formula	space group	system	method	result
Pb3Se2Te	P-3m1, No. 164	-1.5% biaxial strain in the (0001) plane	r²SCAN	volume 30.5 Å³ per atom
SrAg4AsSb	R3m, No. 160	-1.6% uniaxial strain along [0001]	r²SCAN+rVV10	density of states within about 0.2 eV of the Fermi level 0.123 states/eV per atom
ReRu	P3m1, No. 156	-	GGA-PBEsol	energy of formation -0.06 eV per atom
CaCr3Ni4O12	Im-3, No. 204	-	r²SCAN	calculated gap between filled and empty bands at the mesh's k-points, which can be wider than the band gap (0 if under 0.1 eV) 0.00 eV
SnGeSi	P3m1	-	r²SCAN	energy of formation 0.10 eV per atom
La2Lu2N3F3	Pm, No. 6	+2% biaxial strain in the (001) plane	r²SCAN	volume 16.1 Å³ per atom
Au2In	P63/mmc	-	GGA-PBEsol	volume 18.5 Å³ per atom
Cd2Zn3S3Se2	R3m, No. 160	+1.5% uniaxial strain along [0001]	r²SCANh	calculated band gap 2.25 eV
lead-tin yellow type I (Pb2SnO4)	P42/mbc, No. 135	+2.4% biaxial strain in the (100) plane	CHGNet 0.3.0 (machine-learned potential)	volume 18.7 Å³ per atom
Al3P2As	Imm2, No. 44	-	PBE+D4	shear modulus (Hill average) 46.21 GPa; Young's modulus (Hill average) 116.9 GPa; Poisson's ratio (Hill average) 0.265; Vickers hardness (empirical estimate) 6.978 GPa; longitudinal speed of sound in a polycrystal 7.115 km/s
WMoRu6	P-6m2, No. 187	+2% biaxial strain in the (0001) plane	GGA-PBEsol	density of states within about 0.2 eV of the Fermi level 1.027 states/eV per atom; energy relative to the unstrained cell 21.16 meV/atom; mean in-plane stress, positive in tension 11.48 GPa
Fe4Co3Pt	Cmmm, No. 65	-	GGA-PBEsol	density of states within about 0.2 eV of the Fermi level 0.884 states/eV per atom; spin polarisation near the Fermi level -57.64 %; largest spin moment on one atom 2.716 μB